1. (11-20) Co3Pd2Ni3 surface (#160), d_slab = 5.1 Å: r2SCAN+rVV10 (remark: doubtful: it includes the strain energy of another functional's geometry) E_surf 2.31 J m-2
2. (100) stannite Cu2CdSiTe4 surface (#121), d_slab = 15.2 Å: rVV10 (remark: doubtful: it includes the strain energy of another functional's geometry) E_surf 0.77 J m-2
3. (010) ordered Ga0.5Al1.5NP surface (#8), d_slab = 6.9 Å: DFT (r2SCAN) E_surf 0.45 J m-2
4. (10-11) Fe3GaAl surface (#166), d_slab = 12.5 Å: PET-OMat-S (machine-learned potential) E_surf 1.73 J m-2
5. ZnIr2Sn2 (P-3m1), (10-10) surface, 11.3 Å film: DFT (PBEsol) E_surf 1.69 J m-2
6. CuNiO2 (C2/m), (100) surface, 9.7 Å film: r2SCAN+rVV10 (remark: doubtful) E_surf 1.03 J m-2
7. (001) MgAg3ZnGa surface (#11), d_slab = 8.9 Å: PET-OMAD-S (machine-learned potential) E_surf 0.82 J m-2
8. (10-10) ScAgSe2 surface (#164), d_slab = 6.7 Å: hybrid DFT (HSE06) E_surf 0.50 J m-2
9. (110) WGeAs surface (#12), d_slab = 12.1 Å: DFT (r2SCAN) E_surf 1.56 J m-2
10. (100) ordered InP0.6As0.4 surface (#5), d_slab = 4.7 Å: DFT (r2SCAN) E_surf 1.00 J m-2
11. Ti3TaC2N2 (R-3m), (11-20) surface, 7.6 Å film: hybrid DFT (HSE06) (remark: doubtful: it includes the strain energy of another functional's geometry) E_surf 3.32 J m-2
12. (11-20) Pb2CdSTe2 surface (#164), d_slab = 10.8 Å: DFT-LDA (remark: doubtful: it includes the strain energy of another functional's geometry) E_surf 0.42 J m-2
13. (100) BaIrCu surface (#12), d_slab = 15.9 Å: rVV10 (remark: doubtful: it includes the strain energy of another functional's geometry) E_surf 0.71 J m-2
14. (11-20) NiCu2Al surface (#160), d_slab = 6.5 Å: PET-OMat-S (machine-learned potential) E_surf 1.54 J m-2
15. (100) RbAuS2 surface (#63), d_slab = 8.5 Å: DFT (PBEsol) E_surf 0.18 J m-2
16. (101) Ti5InBi2 surface (#140), d_slab = 12.0 Å: DFT (r2SCAN) E_surf 1.24 J m-2
17. (100) LaSc2Al2 surface (#127), d_slab = 12.8 Å: DFT (PBEsol) E_surf 1.45 J m-2
18. (100) Zr2AgAl2 surface (#127), d_slab = 16.6 Å: r2SCAN+SOC (remark: doubtful: it includes the strain energy of another functional's geometry) E_surf 1.88 J m-2
19. (110) Cu8Ge surface (#139), d_slab = 10.7 Å: MACE-MPA-0 (machine-learned potential) E_surf 1.55 J m-2
20. (110) Fe2CoPt3 surface (#10), d_slab = 9.2 Å: HISS (remark: doubtful: it includes the strain energy of another functional's geometry) E_surf 1.80 J m-2
21. Ag8In (I4/mmm), (001) surface, 6.2 Å film: DFT (r2SCAN) E_surf 0.95 J m-2
22. Ba2Ag2CoO2Se2 (I4/mmm), (100) surface, 4.0 Å film: DFT-LDA (remark: doubtful: it includes the strain energy of another functional's geometry) E_surf 1.00 J m-2
23. (100) CsAuS surface (#63), d_slab = 10.4 Å: MS2 (remark: doubtful: it includes the strain energy of another functional's geometry) E_surf 0.17 J m-2
24. (100) Cu2InFeSe4 surface (#121), d_slab = 11.3 Å: DFT (r2SCAN) E_surf 0.71 J m-2
25. (100) Sr3Ga4 surface (#71), d_slab = 10.7 Å: DFT (PBEsol) E_surf 0.86 J m-2
26. (100) CaScPt2Al surface (#119), d_slab = 12.5 Å: hybrid DFT (HSE06) (remark: doubtful: it includes the strain energy of another functional's geometry) E_surf 1.16 J m-2
27. (11-20) Ba3Au surface (#166), d_slab = 13.8 Å: r2SCAN+D4+SOC E_surf 0.45 J m-2
28. MoCo2Al (P4/mmm), (110) surface, 3.8 Å film: DFT (PBEsol) E_surf 2.83 J m-2
29. ZrNb2Mo (P4/mmm), (110) surface, 4.6 Å film: DFT-LDA (remark: doubtful: it includes the strain energy of another functional's geometry) E_surf 2.38 J m-2
30. (110) Lu2Ge2O7 surface (#12), d_slab = 16.1 Å: DFT (r2SCAN) E_surf 1.08 J m-2
31. (100) ordered PbS0.2Se0.4Te0.4 surface (#44), d_slab = 8.8 Å: DFT (r2SCAN) E_surf 0.27 J m-2
32. (010) ordered In0.5Ga0.5P surface (#8), d_slab = 8.0 Å: r2SCAN+SOC (remark: doubtful: it includes the strain energy of another functional's geometry) E_surf 0.76 J m-2